Computed values

scission of surface-bound Mo(C6H6)(CO) into surface-bound Mo(C6H6) and CO on Mo(110) predosed with O to 8.0 atoms/nm² (1.12 nm² cell) was studied in RPBE//rev-vdW-DF2 (remark: the barrier may be too high, as the path starts above the reactants' lowest state; the layer rearranges into a higher form than its reference, and a lower one may exist; the clean surface was searched harder than the layer; it binds differently on the clean surface), where its change in transition-state energy from the clean surface, with both energies relative to the gas equals 1.58 eV.

the reaction Ir(acac)3* → Ir(acac)2* + acac* on Ir(111) precovered with 3.7 NH per nm² (1.61 nm² cell, acac: acetylacetonate) was studied in optB88-vdW//rev-vdW-DF2 (remark: the same calculation in rev-vdW-DF2 missed its lab check on clean surfaces' barriers; the search may have missed a lower arrangement of the layer; the clean surface was searched harder than the layer; it binds differently on the clean surface; the clean surface's value is doubtful), where its change in transition-state energy from the clean surface, with both energies relative to the gas equals 1.23 eV.

Within r2SCAN+rVV10//rev-vdW-DF2, the reaction Rh(CH2CHCH2)3* + O* → Rh(CH2CHCH2)2* + CH2CHCH2O* on Rh(111) precovered with 10.2 O per nm² (1.57 nm² cell) (remark: the same calculation in rev-vdW-DF2 missed its lab check on clean surfaces' barriers; only an estimate, as no saddle converged; the slab's lower magnetic state isn't used; the clean surface's cell may differ in width; the clean surface's value is doubtful; it binds differently on the clean surface) is found to have a change in transition-state energy from the clean surface, with both energies relative to the gas of 1.63 eV.

Within optB88-vdW//rev-vdW-DF2, the reaction Ru(acac)2(CO)2* → Ru(acac)(CO)2* + acac* on Ru(0001) precovered with 1.3 acac per nm² (1.59 nm² cell, acac: acetylacetonate) (remark: the same calculation in rev-vdW-DF2 missed its lab check on clean surfaces' barriers; the barrier may be too high, as the path starts above the reactants' lowest state; the saddle is mainly another motion than the bond's breaking; the clean surface's value is doubtful) is found to have a change in transition-state energy from the clean surface, with both energies relative to the gas of 0.28 eV.

Within RPBE//rev-vdW-DF2, the reaction SiH4* → SiH3* + H* on Si-terminated C54-TiSi2(111) precovered with 8.8 Br per nm² (1.36 nm² cell) (remark: the layer has a lower arrangement that the search missed; the barrier may be too high, as the path starts above the reactants' lowest state; the surface itself rearranges; counts from the reactant's rearranged layer; the top may be too high, as its layer is in a higher form than the reactant's; the search may have missed a lower arrangement of the layer; may include a further rebuilding of the surface; the layer is metastable; the clean surface's value is doubtful) is found to have a change in transition-state energy from the clean surface, with both energies relative to the gas of 2.14 eV.

Within RPBE//rev-vdW-DF2, the reaction Ru(acac)2(CO)2* → Ru(acac)2(CO)* + CO* on Al-terminated RuAl(100) precovered with 1.9 acac per nm² (1.61 nm² cell, acac: acetylacetonate) (remark: the barrier may be too high, as the path starts above the reactants' lowest state; the saddle has no imaginary mode on a rigid slab; the clean surface was searched harder than the layer; it binds differently on the clean surface) is found to have a change in transition-state energy from the clean surface, with both energies relative to the gas of 1.23 eV.

the reaction Si2H6* → 2 SiH3* on Si-terminated tetragonal MoSi2(112) precovered with 7.3 O per nm² (1.24 nm² cell) was studied in RPBE//rev-vdW-DF2 (remark: the layer has a lower arrangement that the search missed; the surface itself rearranges; counts from the reactant's rearranged layer; may include a further rebuilding of the surface; DFT didn't follow the whole path), where its change in transition-state energy from the clean surface, with both energies relative to the gas equals -0.17 eV.

Within r2SCAN+rVV10//rev-vdW-DF2, the reaction Al(C2H5)3* → Al(C2H5)2* + C2H5* on Al/Ni-terminated NiAl(110) precovered with 6.4 CO per nm² (0.94 nm² cell) (remark: the same calculation in rev-vdW-DF2 missed its lab check on clean surfaces' barriers; the saddle has no imaginary mode on a rigid slab; it binds differently on the clean surface) is found to have a change in transition-state energy from the clean surface, with both energies relative to the gas of 0.43 eV.